Compound, Symmetry, Case, Theory, Remark, Result, experimental value
triclinic RbInGeCl6, "P-1, #2", -, "PET-MAD, harmonic, on a structure that the potential relaxed and DFT didn't", -, lowest optical phonon at Γ (negative if imaginary) by a learned potential 27 cm⁻¹; highest phonon at Γ without the LO shift by a learned potential 320 cm⁻¹; lowest phonon among the waves that double the cell (negative if imaginary) by a learned potential 14 cm⁻¹; top of the phonon spectrum by a learned potential 338 cm⁻¹, -
tetragonal Rh40Be19Si21, "I4/m, #87", -, r2SCAN meta-GGA, -, shear modulus 103 GPa; Young's modulus 273 GPa, -
TiCr3Al2, P-3m1, (11-22) surface, r2SCAN meta-GGA, -, surface energy 2.02 J/m2, -
Ce2YH6, I4/mmm, -, r2SCAN meta-GGA, -, formation energy -0.71 eV/atom, -
orthorhombic lanthanum trialuminide, "Cmcm, #63", -, r2SCAN meta-GGA, -, density 4.03 g/cm³; cohesive energy 4.15 eV/atom; states at Fermi level 0.218 per eV per atom, LaAl3 (P63/mmc): density 4.12 g/cm³ (X-ray density)
monoclinic KTmAgO2, "P21/m, #11", -, r2SCAN meta-GGA, -, formation energy -2.42 eV/atom, -
MnFeGe, Pnma, -, r2SCAN meta-GGA, -, density 7.62 g/cm³; cohesive energy 4.08 eV/atom; states at Fermi level 0.31 per eV per atom, -
hexagonal Mo2Fe3Si, "P63/mmc, #194", -, r2SCAN meta-GGA, -, magnetic moment 1.23 μB/atom, -
CuMg2AlTe4, I-4, (102) surface, r2SCAN meta-GGA, -, surface energy 0.39 J/m2, -
orthorhombic Ba2LaF7, "Immm, #71", (031) surface plane, r2SCAN meta-GGA, -, ionization potential 7.71 eV, -
V2MoO8, P21/m, -, r²SCAN+rVV10, -, formation energy -2.31 eV/atom, -
LaZrO2, P3, -, r2SCAN meta-GGA, -, density 6.48 g/cm³; energy above competing phases 93 meV/atom; cohesive energy 6.78 eV/atom; states at Fermi level 0.14 per eV per atom, -
orthorhombic Sr2ZnO2(SeO4), "P212121, #19", -, r2SCAN meta-GGA, -, density 4.31 g/cm³; energy above competing phases 60 meV/atom; cohesive energy 4.45 eV/atom, -
AgZn2InS4, I-42m, (110) surface, r2SCAN meta-GGA, -, surface energy 0.49 J/m2, -
orthorhombic Nb2V10Au3Hg, "Pmmm, #47", temperature: 300, "Boltzmann equation in PET-OMat, on a structure that the potential relaxed and DFT didn't", "without scattering by electrons or spins; metallic, and in good metals electrons carry most of the heat; the lattice part leaves out scattering by electrons, so may be too high", mean lattice thermal conductivity at 300 K by the Boltzmann equation in a learned potential 7.50 W/(m K); lattice thermal conductivity in its best direction at 300 K by the Boltzmann equation in a learned potential 8.91 W/(m K); lattice thermal conductivity in its worst direction at 300 K by the Boltzmann equation in a learned potential 5.32 W/(m K); ratio of the best direction's lattice thermal conductivity to the worst's at 300 K by the Boltzmann equation in a learned potential 1.67; mean lattice thermal conductivity with one isotope of each element at 300 K by the Boltzmann equation in a learned potential 7.54 W/(m K); lattice thermal conductivity along a at 300 K by the Boltzmann equation in a learned potential 5.32 W/(m K), -
tetragonal Ga2O(CN2)2, "P42/mnm, #136", -, r²SCAN+rVV10, -, density 3.12 g/cm³; energy above competing phases 368 meV/atom; cohesive energy 5.09 eV/atom, -
triclinic RhMo2Te4, "P1, #1", -, r²SCAN+rVV10, -, formation energy -0.32 eV/atom, -
hexagonal Bi2PtO6, "P63/mcm, #193", -, r²SCAN+rVV10, -, density 7.83 g/cm³; energy above competing phases 318 meV/atom; cohesive energy 3.89 eV/atom; states at Fermi level 0.43 per eV per atom, -
triclinic NiAl3O4(OH)4, "P-1, #2", -, PBEsol+DMFT at 600 K, -, magnetic ions' share of the states at the poorer edge of that gap 46 %, -
Li2V3O5, P42/m, -, r²SCAN+U, -, density 4.50 g/cm³; energy above competing phases 43 meV/atom, -
Hf5MnSn3, P63/mcm, -, r2SCAN meta-GGA, -, formation energy -0.32 eV/atom, -
hexagonal SrMo6Se6, "P-6, #174", -, r²SCAN+rVV10, -, formation energy -0.80 eV/atom, -
tetragonal SiCO4, "I-4, #82", -, PBE0, -, formation energy -1.91 eV/atom, -
CrWO2Cl4, C2/m, -, r²SCAN+U+rVV10, -, shear modulus 32 GPa; Young's modulus 79 GPa, -